DFT results

Al2InNAs2, thin film exposing the (11-20) face, about 8 Å thick (on the ordered crystal's own axes), with Sb for the outermost As by DFT-HSE06 => ionization potential (IP) 5.6 eV
Cd3Pb4S5Te2 (space group P1, #1), neutral vacancy on the S sublattice (site 4 of 5), 28-atom cell by DFT-HSE06 => calculated width of the largest electronic gap close to E_F 1.037 eV, calculated E_LUMO − E_HOMO 1.037 eV
NiMgN (space group P4/mmm, #123) by DFT-r2SCAN => ΔH_f -0.4 eV atom⁻¹
chalcopyrite CuAlS2 (space group I-42d), Au substituting for Al, 1 in 8 by DFT (LDA) (remark: doubtful) => M_tot per cell 0.448 μ_B, highest spin magnetic moment among all atomic sites 0.039 μ_B
LaY3O6 (space group R3), neutral Li interstitial, 30-atom cell by DFT-HSE06 => calculated width of the largest electronic gap close to E_F 4.317 eV, calculated E_LUMO − E_HOMO 1.274 eV, M_tot per cell 1 μ_B, highest spin magnetic moment among all atomic sites 0.083 μ_B
TiHf5CN5 (space group Pm, #6), neutral vacancy on the N sublattice (site 3 of 5), 24-atom cell, from the pure elements by PET-OMat-S (machine-learned potential) => E_f 3.2 eV
GaMg2Ge (space group P21/m, #11) by DFT-r2SCAN => ΔH_f -0.2 eV atom⁻¹
Sn5PbTe6(010) (space group C2/m, #12), 13.4 Å film by DFT-HSE06 (remark: doubtful: it includes the strain energy of another functional's geometry) => specific surface energy 0.2 J/m2
K2VBr6 (space group C2/m), (001) surface, 17.8 Å film by r2SCAN+D3(BJ)-ATM => ionization potential (IP) 6.0 eV
Al3Ga4P4As3 (space group Imm2, #44), neutral vacancy on the Ga sublattice (site 3 of 4), 28-atom cell by PBEsol+D3(BJ) => calculated width of the largest electronic gap close to E_F 0.555 eV, calculated E_LUMO − E_HOMO 0.000 eV
Ta8SeS3 (space group I4mm) by mBEEF (remark: doubtful: it includes the strain energy of another functional's geometry) => energy relative to the composition-weighted average of Ta2Se and Ta2S in their P4/nmm forms -1.034 meV/atom
Hf2FeLiO6 (space group R3, #146) by DFT-r2SCAN => Hill-averaged shear modulus G_H 67.66 GPa, modulus of elasticity (Hill average) 175.8 GPa, elastic stiffness constant C11 271.8 GPa, elastic stiffness constant C12 122.5 GPa, elastic stiffness constant C13 76.85 GPa, elastic stiffness constant C33 229.2 GPa
Lu2BiO2, (101) film, about 7 Å thick (on the ordered crystal's own axes), with Sc for the outermost Lu by DFT-HSE06 => calculated E_g 0.0 eV
Ni5Pd2Co2 (space group C2/m, #12) by DFT-HSE06 => DOS near E_F (about ±0.2 eV) 0.363 states/eV per atom, spin polarisation of the electronic states near the Fermi level -44.25 %, highest spin magnetic moment among all atomic sites 2.263 μ_B
MgBePb2As4 (space group I-4) by PBE0 => calculated E_g 1.0 eV
AuNi8 (space group I4/mmm, #139) by HISS => DOS near E_F (about ±0.4 eV) 0.239 states/eV per atom, spin polarisation of the electronic states near the Fermi level -9.03 %, highest spin magnetic moment among all atomic sites 0.977 μ_B
RuZr4N2 (space group Cmcm, #63), Sc incorporated on the Zr sublattice (next to 2 N and 2 Ru), 1 in 16 by r2SCAN+SOC => ΔE_sub 0.2 eV
GaIn2TeSe2, neutral vacancy on the Ga sublattice (next to 1 In, 2 Se and 1 Te) in a sheet, 36-atom cell by DFT-r2SCAN (remark: doubtful: the moment doesn't fit the electron count, so bands are partly filled on this k-mesh) => M_tot per cell 0.500 μ_B, highest spin magnetic moment among all atomic sites 0.076 μ_B
Na3Ca3AlSb4 (space group P63mc), neutral H interstitial, 44-atom cell by optB88-vdW (remark: doubtful) => M_tot per cell 0.001 μ_B, highest spin magnetic moment among all atomic sites 0.000 μ_B
Ir2TaYSb2(110) (space group Pmn21, #31), 12.0 Å film by DFT-HSE06 => calculated E_g 0.5 eV
Cu2CaO4 (space group Pmna, #53) by DFT-HSE06 => a-axis length 5.252 angstrom, cell length b 3.992 angstrom, c lattice constant 8.212 angstrom
GaIr3Y2(10-10) (space group P63/mmc, #194), 4.7 Å film by DFT-r2SCAN => work function φ 3.4 eV
ScBi3Se6 (space group P21/m), (010) surface, 8.0 Å film by HISS+SOC => calculated E_g (direct) 1.329 eV
Sr2Pd4Sn3As (space group P-4m2), Au substituting for Pd (site 3 of 3), 1 in 16 by r2SCAN+rVV10 => DOS near E_F (about ±0.4 eV) 0.450 states/eV per atom